Computed values

1. Ba2PrInTe5 (Cmc21): DFT-HSE06 (remark: without spin-orbit coupling) assured electron Fermi-surface complexity factor Nv*K* at the HSE06 level 1.2, assured HSE06 electron DOS effective mass 0.28 m0, smallest HSE06 direct gap between the first and second conduction bands near the band edge (up to 5 eV) 0.33 eV